First-principles data

Compound & Symmetry & Case & Method & Remark & Result & experiment \\
\hline
AuAlSe₂ & #166 & on the lattice of AuAlS2 & PBEsol & - & calculated smallest direct gap 1.847 eV & - \\
SrPbCu2P2 & P-3m1 & on the lattice of SrPbCu2As2 & r2SCAN & - & lowest optical phonon at the zone centre (negative if imaginary) 37.54 cm⁻¹ & - \\
IrRhAl₂ & #225 & - & HSE06 & - & calculated band gap 0.00 eV & - \\
Pb₃HgSeTe₃ & #38 & - & HISS & - & mean electron mass 0.22 m_e & - \\
MgRuIrAl & #216 & - & PBEsol & - & elastic constant C44 117.1 GPa; Drude plasma energy (mean over directions) 7.298 eV; resistivity times mean free path, ρλ (mean over directions) 5.841 10⁻¹⁶ Ω m²; Poisson's ratio (Hill average) 0.291; longitudinal speed of sound in a polycrystal 5.497 km/s; transverse speed of sound in a polycrystal 2.982 km/s & - \\
AgZn₂InSe₄ & #121 & -3% biaxial strain in the (001) plane & PBEsol & - & lowest optical phonon at the zone centre (negative if imaginary) 41.80 cm⁻¹ & - \\
TaAl5 & Cm & - & LDA & - & density of states within about 0.2 eV of the Fermi level 0.376 states/eV per atom & - \\
VNO & #109 & - & optB88-vdW & - & calculated smallest direct gap 0.570 eV & - \\
CdSbP & #5 & +1.5% uniaxial strain along [100] & HSE06 & without LO-TO splitting & top optical phonon 436 cm-1 & - \\
CdScAu₂Si₂ & #187 & - & LDA & - & volume 17.2 Å³/atom & - \\
BeO & Fm-3m & - & evGW0@PBEsol & - & calculated smallest direct gap 11.51 eV & BeO (bromellite, P63mc): band gap 10.2 eV \\
ordered Zn₀.₂₅Cd₀.₇₅S & #215 & - & HSE06 & - & calculated band gap 2.33 eV & - \\